Computed values

[G0W0 from r2SCAN (with r2SCAN's spin-orbit coupling added)] Ba₂SrTeO₆ (R3̄): calculated lowest direct G₀W₀ quasiparticle gap including SOC = 6.18 eV, calculated difference between the direct and fundamental band gaps (G0W0+SOC) = 0.12 eV
[G0W0 from r2SCAN (with r2SCAN's spin-orbit coupling added)] Sc₂Zr₅O₁₃ (R3): calculated lowest direct G₀W₀ quasiparticle gap including SOC = 5.99 eV, calculated difference between the direct and fundamental band gaps (G0W0+SOC) = 0.12 eV
[G0W0 from r2SCAN (with r2SCAN's spin-orbit coupling added)] La3BiO6 (Cmcm): calculated lowest direct G₀W₀ quasiparticle gap including SOC = 4.69 eV, calculated difference between the direct and fundamental band gaps (G0W0+SOC) = 0.00 eV
[G0W0 from r2SCAN (with r2SCAN's spin-orbit coupling added)] InGeS₃ (P3̄1m): calculated lowest direct G₀W₀ quasiparticle gap including SOC = 2.81 eV, calculated difference between the direct and fundamental band gaps (G0W0+SOC) = 0.64 eV
[G0W0 from r2SCAN (with r2SCAN's spin-orbit coupling added)] Sr4Bi2O (I4mm): calculated lowest direct G₀W₀ quasiparticle gap including SOC = 1.52 eV, calculated difference between the direct and fundamental band gaps (G0W0+SOC) = 0.10 eV
[G0W0 from r2SCAN (with r2SCAN's spin-orbit coupling added)] Sr2GeSe4 (P21/m): calculated lowest direct G₀W₀ quasiparticle gap including SOC = 2.89 eV, calculated difference between the direct and fundamental band gaps (G0W0+SOC) = 0.02 eV
[G0W0 from r2SCAN (with r2SCAN's spin-orbit coupling added)] molybdenite (moly disulfide) (P6₃/mmc): calculated lowest direct G₀W₀ quasiparticle gap including SOC = 2.02 eV, calculated difference between the direct and fundamental band gaps (G0W0+SOC) = 0.62 eV
[G0W0 from r2SCAN (with r2SCAN's spin-orbit coupling added)] Bi₂O₂(SO₄) (P2₁/c): calculated lowest direct G₀W₀ quasiparticle gap including SOC = 5.15 eV, calculated difference between the direct and fundamental band gaps (G0W0+SOC) = 0.17 eV
[G0W0 from r2SCAN (with r2SCAN's spin-orbit coupling added)] Ba₃Sc₂O₅Te (P4/mmm): calculated lowest direct G₀W₀ quasiparticle gap including SOC = 3.20 eV, calculated difference between the direct and fundamental band gaps (G0W0+SOC) = 0.00 eV
[G0W0 from r2SCAN (with r2SCAN's spin-orbit coupling added)] Bi₂Sn₂S₅ (P3̄m1): calculated lowest direct G₀W₀ quasiparticle gap including SOC = 0.65 eV, calculated difference between the direct and fundamental band gaps (G0W0+SOC) = 0.23 eV
[G0W0 from r2SCAN (with r2SCAN's spin-orbit coupling added)] Rb₂AgVSe₄ (Fddd): calculated lowest direct G₀W₀ quasiparticle gap including SOC = 2.42 eV, calculated difference between the direct and fundamental band gaps (G0W0+SOC) = 0.12 eV
[G0W0 from r2SCAN (with r2SCAN's spin-orbit coupling added)] Li₂Sc₂B₂TeO₁₀ (P2₁/c): calculated lowest direct G₀W₀ quasiparticle gap including SOC = 6.47 eV, calculated difference between the direct and fundamental band gaps (G0W0+SOC) = 0.17 eV
[G0W0 from r2SCAN (with r2SCAN's spin-orbit coupling added)] SrCa₅O₆ (P3̄m1): calculated lowest direct G₀W₀ quasiparticle gap including SOC = 6.47 eV, calculated difference between the direct and fundamental band gaps (G0W0+SOC) = 0.38 eV
[G0W0 from r2SCAN (with r2SCAN's spin-orbit coupling added)] MgCd2Se3 (Imm2): calculated lowest direct G₀W₀ quasiparticle gap including SOC = 2.44 eV, calculated difference between the direct and fundamental band gaps (G0W0+SOC) = 0.00 eV
[G0W0 from r2SCAN (with r2SCAN's spin-orbit coupling added)] Cd₂Sn₂BiP₃ (C2): calculated lowest direct G₀W₀ quasiparticle gap including SOC = 0.35 eV, calculated difference between the direct and fundamental band gaps (G0W0+SOC) = 0.00 eV
[G0W0 from r2SCAN (with r2SCAN's spin-orbit coupling added)] LiNbO3-type ZnSnO3 (R3c): calculated lowest direct G₀W₀ quasiparticle gap including SOC = 3.56 eV, calculated difference between the direct and fundamental band gaps (G0W0+SOC) = 0.00 eV
[G0W0 from r2SCAN (with r2SCAN's spin-orbit coupling added)] BiRuTe (P2₁/c): calculated lowest direct G₀W₀ quasiparticle gap including SOC = 0.84 eV, calculated difference between the direct and fundamental band gaps (G0W0+SOC) = 0.30 eV
[G0W0 from r2SCAN (with r2SCAN's spin-orbit coupling added)] SrTa₄O₁₁ (P6₃22): calculated lowest direct G₀W₀ quasiparticle gap including SOC = 5.46 eV, calculated difference between the direct and fundamental band gaps (G0W0+SOC) = 0.21 eV
[G0W0 from r2SCAN (with r2SCAN's spin-orbit coupling added)] InSbTe₃ (P2₁/m): calculated lowest direct G₀W₀ quasiparticle gap including SOC = 0.53 eV, calculated difference between the direct and fundamental band gaps (G0W0+SOC) = 0.06 eV
[G0W0 from r2SCAN (with r2SCAN's spin-orbit coupling added)] Sn₃S₄ (P2₁/c): calculated lowest direct G₀W₀ quasiparticle gap including SOC = 1.57 eV, calculated difference between the direct and fundamental band gaps (G0W0+SOC) = 0.11 eV
[G0W0 from r2SCAN (with r2SCAN's spin-orbit coupling added)] LiMgAlSe₃ (Cc): calculated lowest direct G₀W₀ quasiparticle gap including SOC = 4.67 eV, calculated difference between the direct and fundamental band gaps (G0W0+SOC) = 0.00 eV
[G0W0 from r2SCAN (with r2SCAN's spin-orbit coupling added)] Hf₃SnO₈ (I4̄2m): calculated lowest direct G₀W₀ quasiparticle gap including SOC = 6.01 eV, calculated difference between the direct and fundamental band gaps (G0W0+SOC) = 0.12 eV
[G0W0 from r2SCAN (with r2SCAN's spin-orbit coupling added)] AgHg2AlS4 (I-42m): calculated lowest direct G₀W₀ quasiparticle gap including SOC = 1.64 eV, calculated difference between the direct and fundamental band gaps (G0W0+SOC) = 0.02 eV
[G0W0 from r2SCAN (with r2SCAN's spin-orbit coupling added)] Cd₂Si₂AsP₃ (C2): calculated lowest direct G₀W₀ quasiparticle gap including SOC = 1.99 eV, calculated difference between the direct and fundamental band gaps (G0W0+SOC) = 0.00 eV